BLYP+SOC run on ZrSiCSn [P3m1], on the lattice of GeSiCSn finished: N(E) within ~0.4 eV of EF = 0.569 states/eV per atom
r²SCAN+D3(BJ) run on Na [Im-3m], at 2 GPa finished: N(E) within ~0.2 eV of EF = 0.393 states/eV per atom, Fermi-surface average of vF = 11.68 10⁵ m/s, directionally averaged bare plasma frequency = 6.746 eV, (ρλ)_avg over directions = 12.26 10⁻¹⁶ Ω m²; vs experimental value: Na (bcc, Im-3m) at ambient pressure: plasma energy = 5.71 eV (optical)